DFT results

Within r²SCAN, silicon at the Σ9 (114)[1$\bar{1}$0] symmetric tilt grain boundary in fcc rhodium (substituting on the most open Rh site, one solute atom per 1.23 nm²) (remark: this method missed its lab check) is found to have an E$_{seg}$ relative to a substitutional site in bulk Rh (negative if bound) of 0.12 eV.